Simulation summary

| crystal | system | functional | remark | energy relative to AbCaB CaBcA stacking [meV per unit cell] |
|---|---|---|---|---|
| a parallel bilayer of Bi2Se3 in AbCaB AbCaB stacking | sites lettered from the bottom, anions in capitals | HSE06-D3(BJ) on r2SCAN+rVV10 geometries | not checked against measurements; sensitive to the layer spacing, which this method didn't relax | 50.22 |